{"compound": "SiO2 on Si(001) (model 3)", "system": "O atom (bonded to 2 Si at 1.62 to 1.63 Å with an angle of 143°; 4.3 Å from the defect's centre; 0.6 Å into the amorphous SiO2 from the interface) at a Si vacancy with added 2 H (charge 0; 3.4 Å into the Si from the interface) in a stack", "method": "PBEsol ΔSCF on HSE06 geometries", "remark": "atoms' shifts narrowly missed their lab check; one small model of the interface", "ΔE_B(O 1s) referenced to the average line position inside the a-SiO2 layer without the defect [eV]": -0.87, "initial-state (IS) core-level shift ΔE_IS of O 1s, with the mean binding energy inside the defect-free amorphous SiO2 taken as zero [eV]": 0.06, "O 1s CLS, screening part (ref. mean line inside defect-free a-SiO2) [eV]": -0.93}
{"compound": "gaseous C5Me5", "system": "name: pentamethylcyclopentadienyl radical", "method": "G0W0@ωB97X-D3(BJ)//ωB97X-D3(BJ)", "remark": "not checked against measurements", "binding energy of occupied level 7, counted from the highest, with levels of like energy grouped [eV]": 13.3, "binding energy of occupied level 8, counted from the highest, with levels of like energy grouped [eV]": 13.8, "binding energy of occupied level 9, counted from the highest, with levels of like energy grouped [eV]": 14.1, "binding energy of occupied level 10, counted from the highest, with levels of like energy grouped [eV]": 14.5, "binding energy of occupied level 11, counted from the highest, with levels of like energy grouped [eV]": 14.6, "binding energy of occupied level 12, counted from the highest, with levels of like energy grouped [eV]": 14.9}
{"compound": "amorphous indium-zinc oxide (1:5 In:Zn)", "system": "In atom (bonded to 5 O; 3.62 Å from the defect) at interstitial H (charge -1; as H on metal; nearest metals Zn at 1.7 Å, Zn at 1.8 Å, Zn at 2.2 Å, Zn at 2.7 Å and Zn at 2.7 Å)", "method": "r2SCAN", "remark": "not checked against measurements; a learned potential made the glass; usually not the lowest form at this charge; without the cell's charged background, about 0.2 eV higher per unit of positive charge; with the core hole its sign may differ", "initial-state In 1s binding energy relative to the average for indium in the defect-free film [eV]": 0.16, "initial-state In 1s core-level shift (CLS) from the same atom's binding energy in the pristine structure [eV]": -0.05}
{"compound": "chlorinated monoclinic HfO2(-111) (2.3 terminal Cl nm⁻², 6.9 bridging Cl nm⁻²)", "system": "recoil ejection of O from the surface, recoil of an O lying 2.20 Å below the topmost atom (3 O-Hf bonds to the surface) at 50° to the outward normal, random open azimuth, 1.31 nm² supercell at 0 K", "method": "PBEsol on r²SCAN geometries", "remark": "not checked against measurements", "E_removal (neutral O to infinite separation, unrelaxed) [eV]": 9.50}
{"compound": "wurtzite GaN", "space_group": "P6_3mc", "system": "nearest-neighbor F_N–Zn_Ga pair, charge -1, atom: Zn with 3 N at 1.96 to 1.99 Å and 1 F at 2.08 Å, part of the defect", "method": "PBEsol ΔSCF on r²SCAN geometries", "remark": "such values missed their lab check, which had only other elements", "Zn 2p core-level binding energy shift relative to substitutional Zn on the Ga site in charge state -1 [eV]": 0.55}
{"compound": "cristobalite-like GeSe2", "space_group": "I-42d", "system": "Ni_Ge, at the chemical-potential limit giving the lowest formation energy, Δμ(Ni) = -0.5 eV, Δμ(Ge) = -0.33 eV (elemental references)", "method": "r²SCAN+rVV10 with HSE06 band edges", "remark": "not checked against measurements", "formation energy at the VBM for charge state +1 [eV]": 1.56, "formation energy at the VBM for charge state 0 [eV]": 1.75, "formation energy at the VBM for charge state -1 [eV]": 2.52, "formation energy at the VBM for charge state -2 [eV]": 4.06, "formation energy at the VBM for charge state -3 [eV]": 6.80, "ΔH_f (E_F = E_VBM + E_g/2) [eV]": 1.33}
{"compound": "tetragonal Al2AsSb", "space_group": "P-4m2", "system": "Sn_Sb, ordered alloy, elemental reference states for all atomic chemical potentials", "method": "rev-vdW-DF2 with HSE06 band edges", "remark": "not checked against measurements", "ΔH_f (E_F = E_VBM + E_g/2) [eV]": 1.27, "most stable charge state with the Fermi level at midgap [e]": -1}
{"compound": "substitutional fluorine impurity (F_O) in amorphous In-Ga-Zn-O of composition In:Ga:Zn = 5:1:6", "system": "averaged across sites", "method": "HISS + transition-state theory with r²SCAN prefactors", "remark": "a learned potential made the glass; not checked against measurements; a lower hop is often missed; one hop doesn't show how mobile it is", "log10 of the F jump frequency per second via the lowest-barrier path, q = +1, at 100 °C": -11.6, "log10 of the F jump frequency per second via the lowest-barrier path, q = +1, at 250 °C": -4.6, "log10 of the F jump frequency per second via the lowest-barrier path, q = +1, at 400 °C": -0.8}
{"compound": "β-Si3N4(0001) with 6.0 Si-H and 6.0 NH per nm²", "system": "O atom (in HO2; bonded to O, and to Si of the surface) of reacted O2 (turned into HO2 (with H from the slab, on Si)), adsorbate coverage of 0.67 per nm²", "method": "PBEsol ΔSCF on r²SCAN+rVV10 geometries", "remark": "not checked against measurements; other products may be lower; less sure, as electrons probably drifted into a level that the hole pulls down", "O 1s core-level shift with respect to O bound to 2 H atoms in gaseous H2O [eV]": -2.59}
{"compound": "amorphous indium-zinc oxide (1:1 In:Zn)", "system": "In atom (bonded to 6 O; 2.30 Å from the defect) at an O vacancy with one H 4.2 Å away (charge +1; as H on metal; the missing O was bonded to 3 In and 1 Zn; the metals nearest to the vacant site are In at 2.0 Å, In at 2.3 Å, In at 2.5 Å, Zn at 2.6 Å and Zn at 2.6 Å)", "method": "LAK on r²SCAN geometries", "remark": "such values missed their lab check, which had only other elements; a learned potential made the glass; the sign means little, as η is near 1", "¹¹⁵In NMR quadrupolar coupling parameter C_Q [MHz]": 151}
{"compound": "SiH4 on Co/Si-terminated CoSi(100) with 13.7 preadsorbed Si atoms per nm²", "system": "surface cell area 1.17 nm²", "method": "r²SCAN+rVV10//rev-vdW-DF2", "remark": "the same calculation in rev-vdW-DF2 missed its lab check on clean surfaces; the slab's lower magnetic state isn't used", "adsorption energy (negative values indicate binding) [eV]": -0.26}
{"compound": "Si–Ge bond cleavage in SiH2(GeH3)-GeH3 (a cluster model of SiGe) by OH⁻ in aqueous solution", "system": "microsolvated by 6 extra waters, 1 mol/L etchant, associative route", "method": "ωB97M-V/C-PCM//B3LYP-D4", "remark": "this method missed its lab check; ωB97M-V's barriers for Ge and SiGe are far above those from measured etch rates", "effective activation Gibbs energy at 25 °C (maximum rise above the lowest preceding minimum, reactants included) [kJ/mol]": 49.4, "base-10 logarithm of the per-bond Eyring rate in s⁻¹ at 25 °C and an etchant concentration of 1 mol L⁻¹": 4.1}
{"compound": "4H-CSi", "space_group": "P6_3mc", "system": "nearest-neighbor B_Si–F_C pair, 4H polytype, charge +1, spin 1/2, on the hexagonal site of Si and the quasi-cubic site of C, about C1 symmetry, nucleus: Si with 1 F at 1.83 Å and 3 C at 1.83 to 1.85 Å, 3.47 Å from the atom with the most spin", "method": "DD-PBE0 on HSE06 geometries", "remark": "this charge is never the stable one; the isotropic part lacks core polarization", "isotropic ²⁹Si hyperfine parameter A_iso [MHz]": -7.86, "anisotropic HF interaction constant b for ²⁹Si (defined by A∥ = a + 2b) [MHz]": -5.72}
{"compound": "3C-GaP", "system": "nearest-neighbor N_P–Te_P pair, net charge +1 e", "method": "r2SCAN", "Bader charge of one Ga atom 4.9 Å from the defect center [e]": 0.80, "average Bader charge of 4 P atoms 5.0 Å from the defect center [e]": -0.81, "Bader charge of one P atom 5.7 Å from the defect center [e]": -0.80}
{"compound": "the reaction Ni(CH2CHCH2)(Cp)* → Ni(cyclo[CCHCHCHCH])(CH2CHCH2)* + H* on Ni-terminated δ-Ni2Si(100) (axes b < a < c) precovered with 7.6 H per nm²", "system": "1.05 nm² cell", "method": "r²SCAN+rVV10//rev-vdW-DF2", "remark": "the same calculation in rev-vdW-DF2 missed its lab check on clean surfaces' barriers; the layer rearranges into a higher form than its reference, and a lower one may exist; DFT didn't follow the whole path; it binds differently on the clean surface", "E_TS(covered) − E_TS(clean), both relative to the gas phase [eV]": 1.19}
{"compound": "N-decorated O vacancy near the interface of amorphous HfO2 on amorphous InGa3Zn2O8", "system": "1.4 Å into the a-InGa3Zn2O8 from interface 1", "method": "HSE06", "remark": "one site in one model; the passivant doesn't stay bonded at the defect; its depth differs with its charge; this method missed its lab check", "isotropic N-14 hyperfine coupling constant of the atom with the largest spin density, charge state +4 [MHz]": 20.7}
{"compound": "anatase TiO2(001) ALD starting surface with 4.7 terminal hydroxyls (OH) per nm²", "system": "reaction O-Ti(NEtMe)3* + H2O → O-Ti(NEtMe)2(OH)* + HNEtMe (co-reactant's ligand exchange; following O-H* + Ti(NEtMe)4 → O-Ti(NEtMe)3* + HNEtMe; the grafted Ti is bonded to one O of the surface), 1.28 nm² surface cell", "method": "r²SCAN+rVV10", "remark": "the saddle covers only a later part of the step; the starting surface has a lower form", "minimum possible magnitude of the imaginary frequency at the saddle point [cm⁻¹]": 314}
{"compound": "HfO4Zr", "space_group": "Pc", "system": "nearest-neighbor Al_Zr–Ta_Hf pair, polar orthorhombic phase, alternating Hf/Zr (001) layers, charge state -1, S = 1/2, approximately C1 symmetry", "method": "PBEsol on HSE06 geometries", "total net spin on aluminum atoms [electrons]": 0.00, "total net spin on hafnium atoms [electrons]": 0.08, "total net spin on oxygen atoms [electrons]": 0.26, "total net spin on tantalum atoms [electrons]": 0.54, "total net spin on zirconium atoms [electrons]": 0.12}
{"compound": "corundum (Al2O3)", "system": "nearest-neighbor Cl_O–Hf_Al pair, charge +1, spin 1/2, about C1 symmetry, nucleus: Al with 5 O at 1.77 to 2.04 Å and 1 Cl at 2.13 Å, 4.06 Å from the atom with the most spin", "method": "HSE06", "remark": "the isotropic part lacks core polarization", "²⁷Al Fermi contact coupling A_iso [MHz]": 46.8, "²⁷Al dipolar hyperfine coupling b (A_∥ = a_iso + 2b) [MHz]": 2.36}
{"compound": "O vacancy in amorphous In–Si–O with a cation ratio In:Si of 14:1", "system": "averaged across sites", "method": "DD-PBE0 + transition-state theory with r²SCAN prefactors", "remark": "a learned potential made the glass; not checked against measurements; leaves out hops that are too fast for the theory, which lowers the mean", "log10(k/s⁻¹) for the lowest-barrier vacancy jump at 100 °C, q = +2": 4.3, "log10(k/s⁻¹) for the lowest-barrier vacancy jump at 250 °C, q = +2": 6.7, "log10(k/s⁻¹) for the lowest-barrier vacancy jump at 400 °C, q = +2": 8.0}
{"compound": "a-InGaZnO (In:Ga:Zn = 5:1:3)", "system": "O vacancy holding one H (charge 0; as H on metal; the missing O was bonded to 2 In and 2 Zn; nearest metals Zn at 2.0 Å, In at 2.1 Å, In at 2.1 Å, Zn at 3.2 Å and Zn at 3.5 Å)", "method": "HSE06", "remark": "not checked against measurements; a learned potential made the glass; it may ionize in a larger cell", "energy relative to the average of the states with one more and one fewer electron (positive means this form is never stable) [eV]": 0.98}
{"compound": "amorphous indium-zinc oxide (1:2 In:Zn)", "system": "O atom (bonded to 2 In and 2 Zn; 3.09 Å from the defect) at an O vacancy (charge +2; the missing O was bonded to 1 In and 3 Zn; nearest metals Zn at 1.8 Å, In at 2.5 Å, Zn at 2.5 Å, Zn at 2.6 Å and In at 3.3 Å)", "method": "HSE06 on r²SCAN geometries", "remark": "such values missed their lab check; a learned potential made the glass; includes a lasting rearrangement of the glass", "¹⁷O quadrupolar coupling constant C_Q [MHz]": 1.78}
{"compound": "O vacancy with added Cl near the interface of nitrided SiO2 on the polar faces of 4H-SiC", "system": "0.9 Å deep in nitrided amorphous SiO2, counted from interface 1 (Si face (0001) of 4H-SiC)", "method": "TASK", "remark": "one site in one model; shallow levels aren't counted", "equilibrium charge state for E_F = E_VBM of 4H-SiC [e]": 1, "q(E_F = E_C), 4H-SiC [e]": 0.00}
{"compound": "hexagonal La2O3", "space_group": "P-3m1", "system": "Al on La's site", "method": "r²SCAN with HSE06 band edges", "remark": "r2SCAN misplaces the host's 4f levels; the carriers may be the host's own; a charge may not be stable; the host's gap may be too narrow; the carriers probably lie mostly on the host's atoms", "(2+/0) transition level above the valence band [eV]": 0.97, "(2+/0) transition level below the conduction band [eV]": 4.32}